{"compound": "GaNbF6", "space_group": "R-3", "method": "r2SCAN", "average volume per atom [Å3/atom]": 17.6}
{"compound": "Zr3N", "space_group": "R-3c", "method": "r2SCAN", "average volume per atom [Å3/atom]": 18.2}